- aqueous conversion of [Sn(C2H7O7P2)(H2O)4]⁺ (roughly square pyramidal, singlet, ligand bound by 1 phosphoryl O, protonated at alcohol O and phosphoryl O ×3) to [Sn(C2H7O7P2)(H2O)2]⁺ (seesaw, singlet, ligand bound by 2 phosphoryl O, protonated at alcohol O and phosphoryl O ×3), balanced by liquid water; ligand, in any protonation state: 1-hydroxyethane-1,1-diphosphonate: LC-ωPBE-D3(BJ)/SMD//B3LYP-D4 with no outer waters (remark: not checked against measurements) change in standard Gibbs free energy at 25 °C -16.8 kJ mol⁻¹
- aqueous conversion of [Fe(C2O4)(OH)(H2O)3]⁻ (octahedral, quintet, ligand bound by 2 carboxyl O) to [Fe(C2O4)(OH)(H2O)]⁻ (tetrahedral, quintet, ligand bound by 2 carboxyl O), balanced by liquid water; ligand, in any protonation state: oxalate: PBE0-D3(BJ)/SMD//B3LYP-D4 with no outer waters (remark: not checked against measurements) change in standard Gibbs free energy at 25 °C 0.4 kJ mol⁻¹